HfZrO4 [Pc], (010) surface, 10.1 Å film / HSE06@PBE / ionization potential (IP): 8.25 eV